Simulation summary

| crystal | symmetry | functional | remark | formation energy referenced to the P2/m phases of Ru₂IrNiSi₈ and Pd₂IrNiSi₈ [meV per atom] |
|---|---|---|---|---|
| monoclinic PdRuIrNiSi₈ | P2/m | DFT-LDA | doubtful: it includes the strain energy of another functional's geometry | -13.40 |